Simulation summary

With rev-vdW-DF2, we obtain for Mo3Ni2Al4 in C222 a density of electronic states g(E) within roughly 0.2 eV on either side of the Fermi level of 0.808 states/eV per atom. With PBE+U, we obtain for NiZnSnO4 in Imma a total magnetic moment per atom of 0.0 μB/atom. Calculations on ordered AuBr0.5I0.5 in Amm2 with PBE+D3(BJ) yield a bulk modulus K of 24 GPa. Calculations on Tm5Ni2Sb in I4/mcm with DFT (PBE) yield a volume of 23 Å³ per atom. Calculations on LaYRu6Si4 in Pmmm (-2% biaxial strain in the (010) plane) with PET-OMat-S (machine-learned potential) yield a volume of 16 Å³ per atom. Calculations on CoCu in P2/m with DFT (PBEsol) yield a volume of 11 Å³ per atom. Calculations on Sr2ZrTiO6 in Amm2 with MACE-MPA-0 (machine-learned potential) yield a volume of 14 Å³ per atom. Calculations on ordered Hf0.75Ti0.25W2 in R3m (uniaxial strain ∥ [0001]: +1.6%) with DFT (PBE) yield an average strain perpendicular to the loading direction of -0.458 %.